{"compound": "Y₈C₃N", "space_group": "R-3m, rhombohedral", "system": "Hf_{Y} center (next to 2 C and 1 N), 3.12% Hf", "method": "GGA-PBEsol", "D(E) averaged from about 0.4 eV below to about 0.4 eV above EF [states/eV per atom]": 0.817}
{"compound": "SrRhAs", "space_group": "P6₃/mmc, hexagonal", "system": "neutral Va_{As} center, 24-atom cell", "method": "HSE06", "D(E) averaged from about 0.4 eV below to about 0.4 eV above EF [states/eV per atom]": 0.594}
{"compound": "spinel CdAl2O4", "space_group": "Fd-3m", "method": "PBEsol+U+SOC", "theoretical band gap [eV]": 2.75}
{"compound": "Ni3Sn4", "space_group": "R-3m", "method": "LDA", "remark": "doubtful: it includes the strain energy of another functional's geometry", "formation enthalpy [eV atom⁻¹]": -0.13, "expt.": "Ni3Sn4 (phase not stated): formation enthalpy = -168 kJ/mol (298 K, nominal composition Ni0.42Sn0.58, tin solution calorimetry)"}
{"compound": "Rb₃Ag₃SbSe₈", "space_group": "P1, triclinic", "system": "middle pair", "method": "r²SCAN", "shortest Sb···Sb pair distance d_min [Å]": 2.936}
{"compound": "Zr₂WPdSi₄", "space_group": "Pm, monoclinic", "method": "r²SCAN", "D(E) averaged from about 0.4 eV below to about 0.4 eV above EF [states/eV per atom]": 0.345}
{"compound": "MoAs₂ (molybdenum diarsenide)", "space_group": "C2/m, monoclinic", "system": "Si_{Mo} center, 1 in 12", "method": "MS0", "remark": "doubtful: it includes the strain energy of another functional's geometry", "ΔE_sub [eV]": 3.29}
{"compound": "TlAlI4", "space_group": "P21/c", "system": "neutral Al-on-Tl antisite, 24-atom cell", "method": "DD-r2SCANH", "theoretical widest band gap in the vicinity of the Fermi level [eV]": 4.686, "theoretical energy gap between occupied and unoccupied states [eV]": 4.686}
{"compound": "MnFe2Ni", "space_group": "P4mm", "system": "(110) surface, 5.2 Å film", "method": "HSE06", "magnetic moment per atom [μB/atom]": 2.75}
{"compound": "VGe₂ (vanadium digermanide)", "space_group": "P6₂22, hexagonal", "system": "(11-20) surface, 8.7 Å film", "method": "GGA-PBEsol", "remark": "doubtful", "D(E) averaged from about 0.2 eV below to about 0.2 eV above EF [states/eV per atom]": 0.501}
{"compound": "In4TaNb3O16", "space_group": "C2", "method": "MACE-MPA-0 (machine-learned potential)", "formation enthalpy [eV atom⁻¹]": -2.35}
{"compound": "Ti₂RhPdGa₂", "space_group": "P-6m2, hexagonal", "system": "neutral Va_{Ga} center (next to 3 Pd, 2 Rh and 6 Ti), 36-atom cell, from the pure elements", "method": "GGA-PBEsol", "defect formation enthalpy ΔHf [eV]": 2.29}
{"compound": "ZrIn₂", "system": "film with its surfaces parallel to the (001) planes, about 14 Å thick, with Sn for the outermost In", "method": "LDA", "work function [eV]": 4.11}
{"compound": "Y3NiCu2Al3", "space_group": "P-62m", "system": "(10-10) surface, 6.0 Å film", "method": "HSE06", "theoretical band gap [eV]": 0.00}
{"compound": "TaW₃S₂Se₆", "space_group": "Pm, monoclinic", "system": "neutral Se_{W} center (site 2 of 3), 24-atom cell", "method": "HISS", "D(E) averaged from about 0.4 eV below to about 0.4 eV above EF [states/eV per atom]": 0.092}
{"compound": "RbCuO2", "space_group": "Cmcm", "system": "(100) surface, 12.1 Å film", "method": "HSE06", "avg. NN distance rNN [Å]": 2.045, "geometric slab thickness excluding atomic radii [Å]": 9.739, "minimum nearest-neighbour distance [Å]": 1.809}
{"compound": "Mg₄Ag₃Ge", "space_group": "R-3m, rhombohedral", "system": "neutral Va_{Ag} center (14-fold site), 32-atom cell, from the pure elements", "method": "r²SCAN", "defect formation enthalpy ΔHf [eV]": 0.34}
{"compound": "W₄Mn", "space_group": "I4/m, tetragonal", "system": "(100) surface, 3.4 Å film", "method": "r²SCAN", "work function [eV]": 4.00}
{"compound": "SnGe11", "space_group": "Cm", "system": "Bi substituting for Sn, 1 in 4", "method": "optB88-vdW", "remark": "doubtful: it includes the strain energy of another functional's geometry", "ΔE_sub [eV]": 0.74}
{"compound": "ordered Hf₁.₅Ti₀.₅CS", "space_group": "P3m1, trigonal", "method": "rev-vdW-DF2", "D(E) averaged from about 0.4 eV below to about 0.4 eV above EF [states/eV per atom]": 0.242}
{"compound": "Mg₂ScCu", "space_group": "P4mm, tetragonal", "system": "Zn_{Mg} center (4-fold site), 12.5% Zn", "method": "vdW-DF-cx", "D(E) averaged from about 0.4 eV below to about 0.4 eV above EF [states/eV per atom]": 0.641}
{"compound": "Zr2N2O", "space_group": "C2/m", "system": "(001) surface, 12.2 Å film", "method": "r²SCAN", "theoretical minimum direct band gap [eV]": 2.532}
{"compound": "TaW3Se5Te3", "space_group": "P3m1", "method": "rVV10", "D(E) averaged from about 0.4 eV below to about 0.4 eV above EF [states/eV per atom]": 0.286}
{"compound": "Ca₂Pd₃Ag", "space_group": "R-3m, rhombohedral", "method": "vdW-DF3-opt2", "D(E) averaged from about 0.4 eV below to about 0.4 eV above EF [states/eV per atom]": 0.420}
{"compound": "Sc₆WO₁₂", "space_group": "R3̄", "system": "Na substituting for Sc, dopant: Na, 8.33%", "method": "HSE06", "theoretical widest band gap in the vicinity of the Fermi level [eV]": 2.278, "theoretical energy gap between occupied and unoccupied states [eV]": 1.685, "net spin magnetisation per cell [μB]": 2, "largest local spin magnetic moment μ_spin [μB]": 0.559}
{"compound": "NaSr3RuO6", "space_group": "R-3c", "system": "Mn substituting for Ru, 1 in 4", "method": "HSE06", "remark": "not the ground state", "theoretical widest band gap in the vicinity of the Fermi level [eV]": 2.286, "theoretical energy gap between occupied and unoccupied states [eV]": 0.000, "net spin magnetisation per cell [μB]": 11, "largest local spin magnetic moment μ_spin [μB]": 2.842}
{"compound": "Sc₅Au₄In", "space_group": "P4/mmm, tetragonal", "system": "(101) surface, 6.6 Å film", "method": "HSE06", "remark": "doubtful: it includes the strain energy of another functional's geometry", "surface energy per unit area [J/m²]": 1.41}
{"compound": "Cs2CdAsH", "space_group": "P21/m", "method": "GGA-PBEsol", "remark": "doubtful", "direction-averaged hole mass mh (harmonic mean) [m_0]": 2.503}
{"compound": "YBO2Se", "space_group": "Cmc21", "method": "SevenNet-0 (machine-learned potential)", "Hill shear modulus [GPa]": 16.39, "Hill-averaged Young's modulus [GPa]": 44.31, "ν (Hill average)": 0.352, "longitudinal sound speed in the polycrystalline material [km s⁻¹]": 4.528, "speed of sound (shear waves, polycrystal) [km s⁻¹]": 2.165, "Debye temperature ΘD from the average sound velocity [K]": 267.0}
{"compound": "MgLa₂SiO₆", "space_group": "I4/m, tetragonal", "method": "GGA-PBEsol", "average electron effective mass [m_0]": 0.57}
{"compound": "ordered Sc₂CS₀.₅Se₀.₅", "space_group": "P-6m2, hexagonal", "system": "(11-20) surface, 3.4 Å film", "method": "HSE06", "theoretical band gap [eV]": 2.22}
{"compound": "ScZrZn₂", "space_group": "Fm-3m, cubic", "system": "(110) surface, 9.3 Å film", "method": "HSE06", "theoretical band gap [eV]": 0.00}